Simulation summary

r²SCAN shifted to the HSE06 gap predicts that Ca2BeGe2O7 [P-421m] has an onset of direct absorption at 1 per μm of 5.77 eV, a theoretical onset above band gap of 0.15 eV, an onset of direct absorption at 10 per μm of 6.46 eV, a direct absorption at 589 nm of 0.00 per μm and an efficiency of an ideal solar cell 0.5 μm thick by direct absorption of 0.0 %.
r2SCAN gives Nb7Fe3B8 [P6/mmm] a bulk modulus of 257 GPa.
r2SCAN gives Pd5Cu2 [C2/c] a mean Bader charge (Pd) of -0.11 e and a mean Bader charge (Cu) of 0.27 e.
r²SCAN+U predicts that Pb2FeO5 [Cmcm] has a formation energy of -1.2 eV per atom.